Computed values

Within PBEsol on HSE06 geometries, the Si_{Hf}–Si_{Hf} center in ferroelectric orthorhombic hafnium dioxide (charge +1, spin 1/2, about C1 symmetry) (remark: a lower, rearranged state exists; the electron may be partly the host's own) is found to have a summed spin population Σρ(Hf) of -0.01 electrons, a summed spin population Σρ(O) of 1.02 electrons and a summed spin population Σρ(Si) of -0.01 electrons.